{"compound": "ordered Cd0.4Hg0.6S", "space_group": "R3m", "system": "uniaxial strain ∥ [1-100]: -1.2%", "method": "GGA-PBEsol", "remark": "doubtful: the gap is so narrow that the bands may be crossed or inverted", "calculated smallest direct gap [eV]": 0.102}
{"compound": "Zn4O3Se", "space_group": "I-42m", "method": "GGA-PBEsol", "calculated smallest direct gap [eV]": 0.445}
{"compound": "Hf2TiSiO8", "space_group": "Cmm2", "system": "under biaxial strain of -2% in the (001) plane", "method": "HSE", "calculated smallest direct gap [eV]": 3.840}
{"compound": "scheelite-type lutetium vanadate", "system": "under biaxial strain of +1.6% in the (001) plane", "method": "GGA-PBEsol", "calculated smallest direct gap [eV]": 2.484, "measured": "unstrained LuVO4 (I41/amd): band gap 3.8 eV (single crystal)"}
{"compound": "HfMo2O8", "space_group": "P-3m1", "method": "SCAN", "calculated smallest direct gap [eV]": 3.847}
{"compound": "GeH2Br2", "space_group": "C2/c", "method": "GW (G₀W₀@HSE06)", "calculated smallest direct gap [eV]": 7.323}
{"compound": "Li2BaSiSe4", "space_group": "I-42m", "method": "rSCAN", "calculated smallest direct gap [eV]": 2.347, "measured": "band gap 2.47 eV (tetragonal)"}
{"compound": "LiO2I", "space_group": "P42/ncm", "method": "HSE06+D3(BJ)", "calculated smallest direct gap [eV]": 2.064}
{"compound": "KPH", "space_group": "P1", "method": "evGW0@r²SCAN", "calculated smallest direct gap [eV]": 4.066}
{"compound": "lanthanum silver titanium oxide (LaAgTiO4)", "space_group": "P4/nmm", "system": "at 12 GPa", "method": "B1WC", "calculated smallest direct gap [eV]": 3.934}
{"compound": "W3MoS7Te", "space_group": "P3m1", "method": "HSE06+D3(BJ)", "calculated smallest direct gap [eV]": 1.338}
{"compound": "BiGaSeO6", "space_group": "P312", "method": "HSE", "remark": "doubtful: two programs disagree under PBEsol", "calculated smallest direct gap [eV]": 3.164}
{"compound": "beryllium mercury zinc telluride (Be2Hg2ZnTe5)", "space_group": "I-4m2", "method": "B3PW91", "calculated smallest direct gap [eV]": 1.785}
{"compound": "Li2Si3O7", "space_group": "Pbcm", "system": "+0.8% uniaxial strain along [100]", "method": "HSE", "calculated smallest direct gap [eV]": 7.228, "energy relative to the unstrained cell [meV/atom]": 0.215, "uniaxial stress, positive in tension [GPa]": 0.714}
{"compound": "Au2HgSiSSe3", "space_group": "Cm", "method": "HSE", "calculated smallest direct gap [eV]": 1.612, "median energy of the optical transitions [eV]": 5.503}
{"compound": "C6H14P4O4Te2", "space_group": "P-1", "system": "under biaxial strain of +1.2% in the (001) plane", "method": "HSE06+D3(BJ)", "calculated smallest direct gap [eV]": 1.287, "hole mass (harmonic mean over directions) [m_e]": 2.005}
{"compound": "GeCl3", "space_group": "R-3", "system": "at 4 GPa", "method": "HSE06+D3", "calculated smallest direct gap [eV]": 5.098, "median energy of the optical transitions [eV]": 10.32}
{"compound": "C5H4N2O3Se2", "space_group": "P-1", "system": "at 1.5 GPa", "method": "HSE06+D3", "calculated smallest direct gap [eV]": 3.202}
{"compound": "C26H26F2N2S3", "space_group": "P-1", "method": "r²SCAN+D3(BJ)", "calculated smallest direct gap [eV]": 1.182}
{"compound": "AlSiTe3", "space_group": "C2/m", "system": "constrained to the InSiTe3 lattice", "method": "HSE06+D3(BJ)", "calculated smallest direct gap [eV]": 1.817}
{"compound": "CuHg2AlSe4", "space_group": "I-42m", "method": "HSE", "calculated smallest direct gap [eV]": 0.857}
{"compound": "potassium thallium bismuth hydride (KTlBiH)", "space_group": "P3m1", "method": "r²SCAN50", "remark": "doubtful", "calculated smallest direct gap [eV]": 1.798}
{"compound": "potassium aluminum telluride (KAlTe2)", "space_group": "P42/m", "system": "under biaxial strain of +3% in the (001) plane", "method": "HSE", "calculated smallest direct gap [eV]": 3.195, "hole mass (harmonic mean over directions) [m_e]": 1.034, "energy relative to the unstrained cell [meV/atom]": 2.558, "mean in-plane stress, positive in tension [GPa]": 0.264}
{"compound": "Zn3In3Si2TaO14", "space_group": "P321", "method": "PBE0", "calculated smallest direct gap [eV]": 4.450}